First-principles data

r2SCAN+U predicts that KFe3(CO3)4 (space group C2) has a Néel temperature of 34 K, a mean-field ordering temperature of 58 K, a Curie–Weiss temperature of -41 K, a magnon band width of 6.6 meV, a fastest spin-wave speed of 1.6 km/s and a slowest magnon speed of 0.27 km/s.